[r2SCAN meta-GGA] oP10-CrB₄(001) surface, film thickness 8.5 Å: mean distance to the closest neighbouring atom = 1.764 angstrom, extent of the slab's atomic coordinates along the surface normal = 6.890 angstrom, closest atom–atom distance = 1.654 angstrom
[DFT (PBEsol)] ZrTe₂(100) surface (C2/m), film thickness 9.5 Å: mean distance to the closest neighbouring atom = 2.898 angstrom, extent of the slab's atomic coordinates along the surface normal = 7.651 angstrom, closest atom–atom distance = 2.804 angstrom
[rVV10] Sb₂Te₅ (C2/m), two-dimensional structure, number of layers: 2: mean distance to the closest neighbouring atom = 2.952 angstrom, separation of the outermost nuclei along the surface normal = 11.42 angstrom, avg. interlayer spacing = 7.016 angstrom
[HSE06 hybrid DFT] GaBP₂(112̄0) surface (P3m1), film thickness 3.5 Å: mean distance to the closest neighbouring atom = 2.014 angstrom, extent of the slab's atomic coordinates along the surface normal = 2.645 angstrom, closest atom–atom distance = 1.847 angstrom
[DFT (PBEsol)] Mn₃Fe₂Co₂(112̄0) surface (R3m), film thickness 4.8 Å (remark: doubtful): mean distance to the closest neighbouring atom = 2.346 angstrom, extent of the slab's atomic coordinates along the surface normal = 3.904 angstrom, closest atom–atom distance = 2.317 angstrom
[DFT (PBEsol)] Fe₅Zn(010) surface (Cmmm), film thickness 5.9 Å: mean distance to the closest neighbouring atom = 2.426 angstrom, extent of the slab's atomic coordinates along the surface normal = 4.117 angstrom, closest atom–atom distance = 2.399 angstrom
[r2SCAN meta-GGA] Ni2Zn2Ge (P-3m1), (10-10) surface, 10.2 Å film: mean distance to the closest neighbouring atom = 2.378 angstrom, extent of the slab's atomic coordinates along the surface normal = 8.906 angstrom, closest atom–atom distance = 2.257 angstrom
[r2SCAN meta-GGA] Ir₃PtAl₄(110) surface (P4/mmm), film thickness 6.2 Å: mean distance to the closest neighbouring atom = 2.580 angstrom, extent of the slab's atomic coordinates along the surface normal = 4.337 angstrom, closest atom–atom distance = 2.541 angstrom